Computed values

bcc-Mo Σ11[1-10](332) STGB with Ag impurities, 1.07 solute atoms per nm² by r2SCAN (remark: this method missed its lab check) => segregation energy from its most stable site in bulk Mo (negative if bound) (most stable site) -1.02 eV